| formula | space group | case | method | result |
|---|---|---|---|---|
| Ti4Ir3 intermetallic | #12 | start: r²SCAN | G₀W₀@r2SCAN | G0W0 electron lifetime at 2 eV 3.7 fs; single-shot GW inelastic MFP of excited electrons at 2 eV 0.8 nm; G0W0 quasiparticle lifetime of holes 2 eV below the Fermi level 8.1 fs; hot-hole inelastic mean free path λ_h at 2 eV from one-shot GW 3.2 nm; single-shot GW inelastic MFP of excited electrons at 5 eV 0.7 nm |
| iron cobalt germanide (FeCoGe2) | #4 | - | r2SCAN meta-GGA | magnetic moment 0.00 μ_B/atom |
| KBaBiUO7 | #74 | temperature: 900, bands: hse06, carriers: electrons, doping: 19 | AMSET without the carriers' screening of phonons (r2SCAN's bands fitted to HSE06's, with spin-orbit coupling) | n-type Seebeck coefficient S (10¹⁹ cm⁻³, 900 K, AMSET) -606 μV K⁻¹; peak n-type thermoelectric power factor S²σ at 900 K from AMSET 4.0 μW/(cm K²); (S²σ)_max along the best-performing axis (n-type, T = 900 K, AMSET) 11.7 μW/(cm K²); ratio of the maximum n-type power factor along the best axis to the worst-axis power factor at the same carrier concentration (AMSET, 900 K) 123.9; maximum n-type thermoelectric figure of merit at 900 K for an assumed κ_L 0.32 |
| bismuth niobium oxide (Bi2Nb9O7) | #107 | - | r2SCAN meta-GGA | volume per atom 15.4 Å3/atom |
| PbBi3 | R-3m | - | r2SCAN+rVV10 | volume per atom 34.2 Å3/atom |
| Sc2Zr2GeO6(BO3)2 | #5 | (10-3) slab | r2SCAN meta-GGA | E_surf 1.22 J/m² |
| Heusler LiNi2Sn | - | (111) slab, nonmagnetic calculation | r2SCAN meta-GGA | work function 3.06 eV |
| calcium gallium phosphide (CaGa2P2) | #10 | - | HSE06 hybrid DFT | computed E_g (direct) 1.40 eV |